DFT results

At the r2SCAN level, volume diffusion of rhenium in iridium (remark: this method missed its lab check; not relaxed in its magnetic state) shows a diffusion barrier of the Re_IrV_Ir pair of 3.38 eV.